monoclinic Al4TiO8 (No. 12) / DFT (r2SCAN) / √⟨u_a²⟩ of Al at 298 K: 0.059 Å / RMS atomic displacement (Al, b axis, 298 K): 0.056 Å / root-mean-square displacement of aluminum along the c axis at 298 K: 0.060 Å / √⟨u_a²⟩ of Ti at 298 K: 0.079 Å / RMS atomic displacement (Ti, b axis, 298 K): 0.062 Å / root-mean-square displacement of titanium along the c axis at 298 K: 0.066 Å
trigonal ZnPtSbO6 (No. 163) / DFT (r2SCAN) / root-mean-square displacement of zinc along the c axis at 298 K: 0.094 Å / 298 K rms displacement ⟨u_⊥c²⟩^(1/2) of zinc atoms: 0.085 Å / root-mean-square displacement of platinum along the c axis at 298 K: 0.062 Å / 298 K rms displacement ⟨u_⊥c²⟩^(1/2) of platinum atoms: 0.054 Å / root-mean-square displacement of antimony along the c axis at 298 K: 0.070 Å / 298 K rms displacement ⟨u_⊥c²⟩^(1/2) of antimony atoms: 0.061 Å
orthorhombic SrLa2O4 (No. 62) / DFT (r2SCAN) / √⟨u_a²⟩ of Sr at 298 K: 0.096 Å / RMS atomic displacement (Sr, b axis, 298 K): 0.107 Å / root-mean-square displacement of strontium along the c axis at 298 K: 0.094 Å / √⟨u_a²⟩ of La at 298 K: 0.081 Å / RMS atomic displacement (La, b axis, 298 K): 0.067 Å / root-mean-square displacement of lanthanum along the c axis at 298 K: 0.082 Å
WSb2O6 (P21) / DFT (r2SCAN) / √⟨u_a²⟩ of W at 298 K: 0.066 Å / RMS atomic displacement (W, b axis, 298 K): 0.073 Å / root-mean-square displacement of tungsten along the c axis at 298 K: 0.072 Å / √⟨u_a²⟩ of Sb at 298 K: 0.089 Å / RMS atomic displacement (Sb, b axis, 298 K): 0.095 Å / root-mean-square displacement of antimony along the c axis at 298 K: 0.097 Å
rhombohedral RbGdSe2 (No. 166) / r²SCAN+rVV10 / root-mean-square displacement of rubidium along the c axis at 298 K: 0.114 Å / 298 K rms displacement ⟨u_⊥c²⟩^(1/2) of rubidium atoms: 0.132 Å / root-mean-square displacement of gadolinium along the c axis at 298 K: 0.101 Å / 298 K rms displacement ⟨u_⊥c²⟩^(1/2) of gadolinium atoms: 0.085 Å / root-mean-square displacement of selenium along the c axis at 298 K: 0.097 Å / 298 K rms displacement ⟨u_⊥c²⟩^(1/2) of selenium atoms: 0.093 Å
tetragonal LiBiPd2O4 (No. 129) / DFT (r2SCAN) / root-mean-square displacement of lithium along the c axis at 298 K: 0.111 Å / 298 K rms displacement ⟨u_⊥c²⟩^(1/2) of lithium atoms: 0.101 Å / root-mean-square displacement of bismuth along the c axis at 298 K: 0.078 Å / 298 K rms displacement ⟨u_⊥c²⟩^(1/2) of bismuth atoms: 0.083 Å / root-mean-square displacement of palladium along the c axis at 298 K: 0.082 Å / 298 K rms displacement ⟨u_⊥c²⟩^(1/2) of palladium atoms: 0.072 Å
GeSi7O16 (P3121) / DFT (r2SCAN) / root-mean-square displacement of germanium along the c axis at 298 K: 0.075 Å / 298 K rms displacement ⟨u_⊥c²⟩^(1/2) of germanium atoms: 0.079 Å / root-mean-square displacement of silicon along the c axis at 298 K: 0.073 Å / 298 K rms displacement ⟨u_⊥c²⟩^(1/2) of silicon atoms: 0.077 Å / root-mean-square displacement of oxygen along the c axis at 298 K: 0.104 Å / 298 K rms displacement ⟨u_⊥c²⟩^(1/2) of oxygen atoms: 0.107 Å
orthorhombic Ba4CoNbO8 (No. 65) / r²SCAN+U / √⟨u_a²⟩ of Nb at 298 K: 0.061 Å / RMS atomic displacement (Nb, b axis, 298 K): 0.067 Å / root-mean-square displacement of niobium along the c axis at 298 K: 0.061 Å / √⟨u_a²⟩ of O at 298 K: 0.095 Å / RMS atomic displacement (O, b axis, 298 K): 0.087 Å / root-mean-square displacement of oxygen along the c axis at 298 K: 0.094 Å